crystal, system, functional, closest-contact distance between adsorbate Te and surface H atoms not bonded to each other [Å]
"Te(SiMe3)2 adsorbed on hydroxylated α-Al2O3(0001), with 15.3 bridging OH per nm²", "adsorbed as the whole molecule, 0.73 per square nanometre", r²SCAN+rVV10, 2.75